DFT results

| formula | symmetry | theory | remark | highest zone-center phonon [cm-1] |
|---|---|---|---|---|
| Ca2 Mn1 O6 W1 | P21/c | r2SCAN+U | without LO-TO splitting | 799 |